DFT results

[rev-vdW-DF2] Ni₁₁Ge₂Se₄ (P4mm, no. 99): cell volume per atom = 13.9 Å3/atom